DFT results

r2SCAN+U predicts that FeLi2SiO4 (P2_1/c) (for T = 300 K) has a lattice thermal conductivity (κl) along [100] of 10 W m-1 K-1, a lattice thermal conductivity κl in the b direction of 8.0 W m-1 K-1 and a c-axis phonon thermal conductivity kph of 7.4 W m-1 K-1.